We ran BEEF-vdW on a ThCuPO(100) slab in P4/nmm, no. 129 (slab thickness = 7.7 Å) and found that its electron affinity (EA) is 3.38 eV.